{"formula": "homogeneous gas reaction MoOCl3 + HI → Mo(OH)Cl3I (addition route)", "xc": "ωB97X-D3(BJ)", "reaction entropy at 298 K and 1 bar [J/(mol K)]": -150.4, "zero-point contribution to the reaction enthalpy [kJ/mol]": 15.5}
{"formula": "Si-I", "case": "substitutional Tc atom, μ_tot(q = +1) = 2 μB, μ_tot(q = 0) = 1 μB", "xc": "HISS", "remark": "such values missed their lab check", "emission width at 0 K (electron capture at charge +1) [eV]": 0.14, "emission width at 0 K (hole capture at charge 0) [eV]": 0.13}
{"formula": "C on a Si site at the Si-terminated CoSi2(111)/N-terminated wurtzite AlN(000-1) coincidence interface", "case": "one impurity atom per 1.10 nm², near-coincidence match of 9:13 surface cells, in-plane rotation 13.9°, misfit accommodated by straining AlN 0.7% and 0.7%", "xc": "DFT-r2SCAN", "remark": "not checked against measurements; an idealized interface, with no sites tried inside the AlN; may depend strongly on the coverage", "segregation energy from a substitutional site in bulk CoSi2 (negative if bound) (most stable site) [eV]": -0.96}
{"formula": "rutile GeO2", "case": "Ga-vacancy pair (Ga(Ge)–V(O)), charge 0, spin 1/2, about Cs symmetry, nucleus: O with 3 Ge at 1.86 to 1.91 Å, 1.91 Å from the atom with the most spin", "xc": "PBEsol on HSE06 geometries", "remark": "this charge is never the stable one", "isotropic ¹⁷O hyperfine coupling a [MHz]": -47.5, "axial ¹⁷O hyperfine coupling b (A∥ = a + 2b) [MHz]": -6.94, "quadrupole coupling eQVzz/h of ¹⁷O [MHz]": 7.89, "net spin on the atom (in its Voronoi cell) [electrons]": 0.048}
{"formula": "6-cation-layer CeO2(100) slab (fluorite, Fm-3m) in vacuum", "case": "1 O replaced by 2 F apiece on each surface per 29 Å² cell", "xc": "r²SCAN+rVV10", "remark": "not checked against measurements", "effective coordination number in cation layer 1 (counted from the surface, mean of both faces)": 6.5, "effective coordination number in cation layer 2 (counted from the surface, mean of both faces)": 7.8, "effective coordination number in cation layer 3 (counted from the surface, mean of both faces)": 8.0}
{"formula": "reaction Hf(NH3)CpCl* → Hf(HCl)(NH2)(Cp)* on Hf/N-terminated HfN(100)", "xc": "harmonic transition-state theory on RPBE//rev-vdW-DF2", "remark": "only an estimate, as no saddle converged; a reactant or product has no intact minimum", "log10 of the forward rate constant in s⁻¹ (200 °C)": -3.7, "log10 of the forward rate constant in s⁻¹ (300 °C)": -0.5, "log10 of the forward rate constant in s⁻¹ (400 °C)": 1.8}
{"formula": "the reactant complex of the gas-phase protolysis Rh(EtCp)(CO)2 + HCOOH → Rh(HCOO)(CO)2 + EtCpH", "case": "singlet; EtCpH: 1-ethylcyclopentadiene", "xc": "PW6B95-D3(BJ)//ωB97X-D3(BJ)", "remark": "not checked against measurements", "enthalpy at 298 K relative to the separated reactants [kJ/mol]": -27.5}
{"formula": "MeCp-precovered Rh(111) (1.9 ligands/nm²) with adsorbed NO", "case": "surface cell area 1.57 nm²", "xc": "r²SCAN+rVV10//rev-vdW-DF2", "remark": "the same calculation in rev-vdW-DF2 missed its lab check on clean surfaces; the slab's lower magnetic state isn't used; the clean surface's cell may differ in width", "change in adsorption energy from the clean surface (positive if weaker) [eV]": -0.07}
{"formula": "HfZrO4", "sg": "Pc, No. 7", "case": "N-Sc pair (N(O)–Sc(Hf)), polar orthorhombic phase, Hf and Zr in alternate (001) planes, charge +3, spin 1/2, on the O site with 2 Hf and 1 Zr at a mean 2.11 Å, about C1 symmetry, nucleus: Hf with 6 O at 2.05 to 2.23 Å and 1 N at 2.30 Å, 2.3 Å from the atom with the most spin", "xc": "r²SCAN on HSE06 geometries", "remark": "the isotropic part lacks core polarization", "isotropic ¹⁷⁷Hf hyperfine coupling a [MHz]": -10.6, "axial ¹⁷⁷Hf hyperfine coupling b (A∥ = a + 2b) [MHz]": 0.72}
{"formula": "α-Al2O3", "case": "Cl-Ga pair (Cl(O)–Ga(Al)), charge 0, spin 1/2, about C1 symmetry, nucleus: Al with 5 O at 1.78 to 2.00 Å and 1 Cl at 2.13 Å, 4.18 Å from the atom with the most spin", "xc": "DD-PBE0 on HSE06 geometries", "remark": "this charge is never the stable one", "quadrupole coupling eQVzz/h of ²⁷Al [MHz]": -4.72, "net spin on the atom (in its Voronoi cell) [electrons]": 0.005}
{"formula": "amorphous HfSiO4", "case": "reaction Si-O + HCl → Si-Cl + H-O of one molecule with one Si-O bond, at one 1.6 Å bond picked for a low product, with the attacked Si bonded to 4 O, and the leaving O to 2 Si at an angle of 130° to the bond", "xc": "r²SCAN+rVV10", "remark": "a learned potential made the glass", "calculated gap of the cell at Γ (before the molecule comes) [eV]": 4.79}
{"formula": "cubic BN (F-43m) containing 1.3×10²¹ cm⁻³ substitutional O on N sites (1.56% site fraction)", "case": "periodically doped with neutral impurities, r2SCAN cell parameters from before doping, excluding SOC", "xc": "TASK on r²SCAN geometries", "remark": "not checked against measurements", "Fermi level above the conduction band edge (undoped host with as many electrons in rigid bands) [eV]": 0.508, "density of states at the Fermi level (undoped host with as many electrons in rigid bands) [per eV per cm³]": 4.1e+21}
{"formula": "amorphous gallium zinc oxide with an atomic Ga:Zn ratio of 5:1", "case": "O atom (bonded to 3 Ga; 2.05 Å from the defect) at an O vacancy holding two H (charge 0; as two H on metals; the missing O was bonded to 3 Ga; nearest metals Ga at 1.7 Å, Ga at 1.9 Å, Ga at 2.1 Å, Zn at 2.9 Å and Ga at 3.0 Å)", "xc": "DFT-r2SCAN", "remark": "such values missed their lab check; a learned potential made the glass", "quadrupole coupling C_Q of ¹⁷O [MHz]": 5.53, "field-gradient asymmetry η": 0.48}
{"formula": "pristine TiN (100) facet", "case": "C atom (in C4H10AlO; bonded to 3 H and Al) of the adsorbed product of the step AlMe2(OiPr) → AlMe(OiPr)* + Me*, surface coverage 0.86 nm⁻²", "xc": "r²SCAN ΔSCF on r²SCAN+rVV10 geometries", "remark": "its lab check passed, but had no case like this; the program warned about the relaxation's electronic state; the product may have lower forms; the hole is probably overscreened in this small cell", "core-level C 1s binding energy (from the Fermi level, calibrated to one measured line) [eV]": 284.81}
{"formula": "Cu", "sg": "Fm-3m", "case": "solute Pb on the (111) surface, unreconstructed, with the B step (close-packed, with a triangular microfacet), on the vicinal (332) surface with terraces 11.7 Å wide, one Pb per 7.6 Å of step, with Pb attached to the step as an adatom", "xc": "DFT-PBEsol", "remark": "converged only to about 0.04 eV", "change in the work function from the clean surface's [eV]": -0.16}
{"formula": "amorphous In2O3 (a-In2O3)", "case": "In atom (with a share of the trapped electrons; neighbours O at 2.12, 2.17 and 2.19 Å; nearest metal In at 3.19 Å; 2.94 Å from the defect) at interstitial H (charge -1; as a hydroxyl; nearest metals In at 2.6 Å, In at 2.7 Å, In at 2.7 Å, In at 2.9 Å and In at 3.5 Å)", "xc": "r²SCAN ΔSCF", "remark": "not checked against measurements; a learned potential made the glass; it may ionize in a larger cell; metals trap two of the electrons, and in HSE06 such forms are almost never as stable as charge +1; includes a lasting rearrangement of the glass; without the cell's charged background, about 0.2 eV higher per unit of positive charge", "core-level In 3d binding-energy shift (relative to its element's mean in the defect-free film) [eV]": -0.58}
{"formula": "α-TeO2", "sg": "P41212", "case": "vanadium (V, which isn't a vacancy) on Te's site", "xc": "DFT-r2SCAN", "unpaired electrons (charge +1)": 0.0, "unpaired electrons (charge 0)": 1, "unpaired electrons (charge -2)": 1, "unpaired electrons (charge -3)": 2, "local moment on the V atom (charge 0, in its PAW sphere) [μB]": 0.92, "local moment on the V atom (charge -2, in its PAW sphere) [μB]": 0.98}
{"formula": "intact Si–Si bond near the interface between SiO2 and relaxed Si0.5Ge0.5(001)", "case": "0.7 Å into the Si0.5Ge0.5 from interface 2, total charge +1, reaction: Si-H-Si → Si-Si + H on a nearby anion", "xc": "DFT-r2SCAN", "remark": "one path at one site in one model; the products have a lower arrangement; not checked against measurements", "reverse barrier [eV]": 1.31, "reaction energy (final less initial state) [eV]": 0.56}
{"formula": "SiO2 (amorphous, densified)", "case": "reaction Si-O + H2 → Si-H + H-O of one molecule with one Si-O bond, attack on Si bonded to 4 O, cleaving one typical 1.61 Å bond to O that bridges 2 Si at 142°", "xc": "r²SCAN+rVV10", "remark": "barely checked against measurements; the glass is a bond-switching model; probably about 0.2 eV too low, to judge by coupled cluster on molecules", "transition-state energy (relative to the free gas and the empty glass) [eV]": 2.78, "activation barrier (from the molecule's lowest state beside the bond) [eV]": 2.74}
{"formula": "the reaction Al(N(CH3)2)F2* → Al(N(CH3)2)F* + F* on Al-terminated Ni2Al3(10-11)", "xc": "harmonic transition-state theory on RPBE//rev-vdW-DF2", "log10 of the forward rate constant in s⁻¹ (200 °C)": 7.9, "log10 of the forward rate constant in s⁻¹ (300 °C)": 8.8, "log10 of the forward rate constant in s⁻¹ (400 °C)": 9.5, "log10 of the backward rate constant in s⁻¹ (300 °C, per site at unit coverages)": 10.6, "log10 of the reaction probability per collision from the gas (300 °C)": 0.0}
{"formula": "Zr", "sg": "P6_3/mmc, No. 194", "case": "vacancy-trapped fluorine, fluorine with 5 Zr in its first coordination shell", "xc": "DFT-r2SCAN", "shortest F-Zr distance [Å]": 2.31, "distance of F from the nearest ideal Zr site (a vacated one) [Å]": 2.23}
{"formula": "interfacial Ti at coincident Ru(0001)/low-quartz SiO2(0001) (O-terminated)", "case": "one impurity atom per 0.82 nm², near-coincidence match of 13:4 surface cells, in-plane rotation 13.9°, misfit accommodated by straining SiO2 -0.9% and -0.9%", "xc": "DFT-r2SCAN", "remark": "this method missed its lab check; an idealized interface, with no sites tried inside the SiO2; the fracture surfaces are metastable; the bare oxygen-rich face may have a lower form", "Rice-Wang change in the work of separation per solute atom (negative if embrittling) (solute on the Ru fracture surface) [eV]": 2.96, "change in the work of separation per area (solute on the Ru fracture surface) [J/m²]": 0.58}
{"formula": "Ta-for-Se substitution in a freestanding 2H-phase WSe2 monolayer", "xc": "DFT-HSE06", "remark": "such values missed their lab check", "transition level above valence band (+1/0) [eV]": 1.12, "transition level below conduction band (+1/0) [eV]": 0.96, "transition level relative to the vacuum level (+1/0) [eV]": -4.36, "transition level above valence band (0/-1) [eV]": 1.92, "transition level below conduction band (0/-1) [eV]": 0.16, "transition level relative to the vacuum level (0/-1) [eV]": -3.55}
{"formula": "wurtzite AlN", "sg": "P63mc", "case": "Zr on Al's site next to a vacancy of N, charge -1, spin 1/2, about Cs symmetry, nucleus: Al with 3 N at 1.91 to 1.95 Å, 2.75 Å from the atom with the most spin", "xc": "DFT-HSE06", "remark": "the isotropic part lacks core polarization", "principal ²⁷Al hyperfine value (smallest in size) [MHz]": -41.7, "principal ²⁷Al hyperfine value (middle in size) [MHz]": -46.4, "principal ²⁷Al hyperfine value (largest in size) [MHz]": -51.7}
{"formula": "Ta2N", "sg": "P-31m, No. 162", "case": "Rh on the N site, lowest-energy inequivalent site", "xc": "DFT-r2SCAN", "remark": "not checked against measurements", "solution energy (against bulk Rh and N2) [eV]": 6.91}
{"formula": "gas-phase dissociative ionization e⁻ + Sn(hmds)(OH) → Sn(hmds)⁺ + OH + 2 e⁻", "case": "hmds: bis(trimethylsilyl)amido", "xc": "B2GP-PLYP-D3(BJ)//ωB97X-D3(BJ)", "remark": "not checked against measurements", "thermochemical threshold energy at 0 K [eV]": 9.66}
{"formula": "gaseous Mo(PF3)4", "case": "name: tetrakis(trifluorophosphine)molybdenum", "xc": "binary-encounter-Bethe (BEB) theory on G0W0 levels//ωB97X-D3(BJ)", "remark": "not checked against measurements", "total electron-impact ionization cross section at 10 eV [Å²]": 0.476, "total electron-impact ionization cross section at 12 eV [Å²]": 1.34, "total electron-impact ionization cross section at 15 eV [Å²]": 2.85, "total electron-impact ionization cross section at 20 eV [Å²]": 6.84, "total electron-impact ionization cross section at 30 eV [Å²]": 15.6, "total electron-impact ionization cross section at 50 eV [Å²]": 24.7}
{"formula": "Aurivillius-phase SrBi2Ta2O9", "sg": "Cmc2_1, No. 36", "case": "B on the Ta site", "xc": "DFT-r2SCAN", "remark": "this charge state isn't settled", "Bader charge of the B atom (defect charge +3) [e]": 2.40, "Bader charge of the B atom (defect charge +2) [e]": 2.40, "Bader charge of the B atom (defect charge +1) [e]": 2.42, "Bader charge of the B atom (defect charge -2) [e]": 2.42}
{"formula": "oxidation of the Si–Si bond in the silicon cluster model Si(SiH3)F2-SiH3 by HO2⁻ in aqueous solution", "case": "extra explicit H2O: 2, etchant: 1 mol/L, reaction type: multistep oxidation", "xc": "DLPNO-CCSD(T)/CBS//B3LYP-D4 plus ωB97M-V/SMD solvation", "remark": "this method missed its lab check", "Gibbs energy barrier at 25 °C (largest rise from the reactants or any minimum reached first) [kJ/mol]": 28.5, "log10 of the Eyring rate per bond in s⁻¹ (25 °C, 1 mol/L of etchant)": 7.8}
{"formula": "an extra Mg atom in amorphous silicon oxycarbide with 9% C and no H", "case": "charge 0, mean over cells' lowest sites", "xc": "DFT-r2SCAN", "remark": "this method missed its lab check; the glass is a bond-switching model", "distance from Mg to its nearest atom [Å]": 1.90}
{"formula": "adsorbate-free Mo(110) surface", "case": "ordered monolayer of the phosphonic acid C11H26NO3P (R-PO(OH)2 → RPO3H* + ½ H2, R = 11-aminoundecyl), 1-molecule cell, 3.58 molecules/nm²", "xc": "rev-vdW-DF2", "remark": "this kind of calculation missed its lab check; such tilts were far too large", "tilt of the tails from the surface normal [degrees]": 53}
{"formula": "(V_N + H) near the interface of polar-oriented GaN with overlying SiO2", "case": "depth 5.9 Å in the GaN, N-polar (000-1) face against SiO2, interface 2", "xc": "HISS", "remark": "one site in one model; an unsure charge correction; the passivant doesn't stay bonded at the defect; its depth differs with its charge; not checked against measurements", "binding energy (positive if bound) relative to a free H atom (charge +3 before and after) [eV]": 2.47, "binding energy (positive if bound) relative to a free H atom (Fermi level at the VBM of GaN) [eV]": 3.59}